First-principles data

Q: What does HSE06 give for a bismuth atom occupying an arsenic lattice site (Bi_{As}) in As1 Cd1 P1 Si1 in #24 (x_Bi = 25%)?
A: The cell length a is 5.808 angstrom, the b-axis length is 5.952 angstrom, the cell parameter along the c axis is 10.88 angstrom, the ⟨dNN⟩ (dopant site, 4-fold coordination) is 2.701 angstrom and the change in average atomic volume is 4.208 %.

Q: What does PBEsol+DMFT give for L10 CoNi?
A: The maximum dynamically screened moment of a d shell in the paramagnetic state is 1.027 μ_B and the largest instantaneous d-shell magnetic moment is 1.670 μ_B.

Q: What does PBEsol+DMFT give for an antimony atom occupying a silicon lattice site (Sb_{Si}) (site 5 of 5) in ordered RuGe0.125Si0.875 in #123 (x_Sb = 14.3%)?
A: The maximum dynamically screened moment of a d shell in the paramagnetic state is 0.038 μ_B and the largest instantaneous d-shell magnetic moment is 1.415 μ_B.

Task: estimate the rVV10 result for the Ni3 Ta1 (0001) surface in #166 (t_film = 19.2 Å).
Answer: E_vac − EF 5.19 eV

Q: What does r2SCAN+SOC give for a neutral La-on-Pd antisite in La3Pd in Cmcm (24-atom cell, Pd-rich)?
A: The energy of formation is 2.65 eV.

Task: estimate the PBEsol result for the (110) surface of Sc2CrF8 in C2/m (5.1 Å film).
Answer: ionization potential 5.55 eV

Task: estimate the HSE06+D3 result for Mo1 S3 Se1 Te2 W2 in #8.
Answer: theoretical band gap 1.33 eV

Task: estimate the r2SCAN+D3(BJ) result for P substituting for S in Zr3SSe4Te in P3m1 (1 in 4).
Answer: cell length a 3.787 angstrom, cell parameter along the c axis 18.75 angstrom, ⟨dNN⟩ (dopant site, 3-fold coordination) 2.525 angstrom and change in average atomic volume -0.211 %